Simulation summary

Compound & Symmetry & System & Method & Remark & Result \\
\hline
HfO2 & Pca21 & Ti on Hf's site next to interstitial H, charge -2, spin 1/2, about C1 symmetry, nucleus: O with 2 Hf at 2.05 to 2.07 Å, 1 Ti at 2.08 Å and 1 H at 2.34 Å, 2.08 Å from the atom with the most spin & HSE & the electron may be partly the host's own & Fermi contact hyperfine coupling a$_{iso}$ of ¹⁷O 3.30 MHz; anisotropic ¹⁷O hyperfine coupling constant b (A∥ = a + 2b) -0.98 MHz; e²qQ/h for ¹⁷O 1.50 MHz; EFG asymmetry parameter η 0.59; N↑ − N↓ in the atom's Voronoi cell -0.002 electrons; PAW-sphere p spin population of the atom -0.007 electrons \\
baddeleyite (ZrO$_2$) & - & (Ge$_\text{Zr}$ + Sr$_\text{Zr}$) complex, charge -1, spin 1/2, about C1 symmetry, nucleus: O with 1 O at 2.12 Å and 3 Zr at 2.13 to 2.16 Å, with the most spin & DD-PBE0 on HSE06 geometries & this charge is never the stable one & Fermi contact hyperfine coupling a$_{iso}$ of ¹⁷O -67.3 MHz; anisotropic ¹⁷O hyperfine coupling constant b (A∥ = a + 2b) -81.1 MHz; e²qQ/h for ¹⁷O -7.08 MHz; N↑ − N↓ in the atom's Voronoi cell 0.496 electrons \\
β-Ga$_2$O$_3$ & C2/m & Os$_\text{Ga}$, charge +1, spin 1, on the Ga site with 6 O at a mean 2.00 Å, about Cs symmetry, nucleus: O with 2 Ga at 1.86 to 1.97 Å and 1 Os at 1.99 Å, 1.99 Å from the atom with the most spin, mean of 2 alike & HSE & - & Fermi contact hyperfine coupling a$_{iso}$ of ¹⁷O -4.76 MHz; anisotropic ¹⁷O hyperfine coupling constant b (A∥ = a + 2b) -6.87 MHz; e²qQ/h for ¹⁷O 4.88 MHz; EFG asymmetry parameter η 0.59; N↑ − N↓ in the atom's Voronoi cell 0.079 electrons; atomic s spin population ρ$_s$ (PAW sphere) 0.001 electrons \\
ordered Hf$_{0.5}$Zr$_{0.5}$O$_2$ & Pc & (Mg$_\text{Hf}$ + W$_\text{Hf}$) complex, polar orthorhombic phase, Hf and Zr in alternate (001) planes, charge +1, spin 1/2, about C1 symmetry, nucleus: O with 2 Hf at 2.02 to 2.20 Å and 1 Zr at 2.16 Å, 2.64 Å from the atom with the most spin & r2SCAN on HSE06 geometries & in a test radical the isotropic part was over 25% off the all-electron value & Fermi contact hyperfine coupling a$_{iso}$ of ¹⁷O -13.4 MHz; anisotropic ¹⁷O hyperfine coupling constant b (A∥ = a + 2b) -12.3 MHz \\
corundum (Al$_2$O$_3$) & - & Rh$_\text{Al}$, charge -1, spin 1/2, about C1 symmetry, nucleus: O with 3 Al at 1.81 to 1.94 Å and 1 Rh at 2.03 Å, 2.03 Å from the atom with the most spin, mean of 2 alike & DD-PBE0 on HSE06 geometries & - & Fermi contact hyperfine coupling a$_{iso}$ of ¹⁷O -9.96 MHz; anisotropic ¹⁷O hyperfine coupling constant b (A∥ = a + 2b) -2.09 MHz; e²qQ/h for ¹⁷O 2.71 MHz; N↑ − N↓ in the atom's Voronoi cell 0.008 electrons \\
C-type Y$_2$O$_3$ & - & (F$_\text{O}$ + F$_\text{O}$) complex, charge +1, spin 1/2, about C1 symmetry, nucleus: O with 4 Y at 2.21 to 2.30 Å, 4.66 Å from the atom with the most spin & PBEsol on HSE06 geometries & this charge is never the stable one & Fermi contact hyperfine coupling a$_{iso}$ of ¹⁷O -12.8 MHz; anisotropic ¹⁷O hyperfine coupling constant b (A∥ = a + 2b) -2.90 MHz; N↑ − N↓ in the atom's Voronoi cell 0.061 electrons \\
hexagonal La$_2$O$_3$ & - & Sn$_\text{La}$, charge -2, spin 1/2, about C1 symmetry, nucleus: O with 5 La at 2.40 to 2.83 Å, 3.41 Å from the atom with the most spin & HSE & this charge is never the stable one & Fermi contact hyperfine coupling a$_{iso}$ of ¹⁷O -8.31 MHz; anisotropic ¹⁷O hyperfine coupling constant b (A∥ = a + 2b) -2.13 MHz; e²qQ/h for ¹⁷O 1.45 MHz; EFG asymmetry parameter η 0.28; N↑ − N↓ in the atom's Voronoi cell 0.021 electrons; atomic s spin population ρ$_s$ (PAW sphere) 0.001 electrons \\
anatase (TiO$_2$) & - & Bi$_\text{Ti}$, charge 0, spin 1/2, about D2d symmetry, nucleus: O with 3 Ti at 1.88 to 2.04 Å, 4.35 Å from the atom with the most spin, mean of 4 alike & DD-PBE0 on HSE06 geometries & this charge is never the stable one & Fermi contact hyperfine coupling a$_{iso}$ of ¹⁷O -5.07 MHz; anisotropic ¹⁷O hyperfine coupling constant b (A∥ = a + 2b) -2.42 MHz; e²qQ/h for ¹⁷O -1.22 MHz; N↑ − N↓ in the atom's Voronoi cell 0.014 electrons \\